First-principles data

At the mBEEF level, the neutral V_Mg defect (next to 8 Mg) in D03 Mg3Y (32-atom cell, Y-rich) (remark: doubtful) shows a defect formation energy of 1.6 eV. At the PBEsol level, Ag6NiRh2Au3 (space group Cmmm) shows a compression modulus of 159 GPa.